{"formula": "LuNiZnIn", "sg": "F-43m", "case": "(110) surface, 4.6 Å film", "xc": "PBEsol", "surface energy γ [J/m2]": 1.2}
{"formula": "InGaSeTe", "sg": "R3m", "case": "sheet, 4 layers", "xc": "PBE+D3(BJ)", "remark": "doubtful", "valence band maximum below the vacuum level [eV]": 5.2}
{"formula": "beta-PbLi", "xc": "PBE+SOC", "theoretical band-gap energy [eV]": 0.0}
{"formula": "CdHgSTe", "sg": "R3m", "case": "(11-20) surface, 8.7 Å film", "xc": "PBE", "remark": "doubtful: it includes the strain energy of another functional's geometry", "surface energy γ [J/m2]": 0.1}
{"formula": "SnRh2", "sg": "Pnma", "case": "(100) surface, slab thickness = 11.0 Å", "xc": "PBEsol", "N(E) within ~0.2 eV of E_F [states/eV per atom]": 0.971}
{"formula": "Rb3CsF4", "sg": "Pm-3m", "xc": "PBEsol", "polycrystalline transverse sound velocity [km/s]": 1.782, "Debye temperature derived from elastic moduli [K]": 207.3}
{"formula": "FeNi3B2", "sg": "Fmm2", "case": "(110) surface, 3.6 Å film", "xc": "SevenNet-l3i5 (machine-learned potential)", "surface energy γ [J/m2]": 2.1}
{"formula": "MoB4", "sg": "Immm", "xc": "PBEsol", "heat of formation [eV/atom]": -0.2}